First-principles data

crystal; space group; system; theory; result
SiC (silicon carbide); #186; P substituting for C at an a-type threading edge dislocation (TED), 4H stacking, [0001] line with b = 1/3⟨11-20⟩, glide on (1-100), lowest-energy reconstruction found for the core, single defect per 10.1 Å length of dislocation; r²SCAN; "dNN(P), bulk, q = +1 2.15 Å; Löwdin atomic charge on P in the bulk (q = +1) -0.11 e"
Nb (niobium); #229; substitutional P on the Nb site at the 1/2⟨111⟩ screw dislocation, Burgers vector b = 1/2⟨111⟩, ξ = ⟨111⟩, linear defect density of 1 per 8.5 Å; PBEsol; "bulk value of the shortest P bond length 2.78 Å; Lowdin charge of P, bulk -0.24 e"